SevenNet-0 (machine-learned potential) gives a neutral O vacancy (site 1 of 2) in Na2BiNbO6 (space group R3) (30-atom cell, from the pure elements) a defect formation energy of 0.21 eV.

PBE+D3(BJ) predicts that a neutral Zr-on-Hf antisite defect (Zr_Hf) in trigonal SnZr2Hf2S10 (space group P-3m1, No. 164) (45-atom host supercell, chemical potentials taken from the elemental phases) has a defect formation energy of 0.10 eV.